First-principles data

| Formula | Space group | Method | Square root of the per-axis mean-square displacement (MSD) of Cu at 0 K [angstrom] | Square root of the per-axis mean-square displacement (MSD) of P at 0 K [angstrom] | Square root of the per-axis mean-square displacement (MSD) of O at 0 K [angstrom] | Square root of the per-axis mean-square displacement (MSD) of Se at 0 K [angstrom] |
|---|---|---|---|---|---|---|
| Cu3POSe3 | Cm, No. 8 | r2SCAN | 0.057 | 0.046 | 0.064 | 0.044 |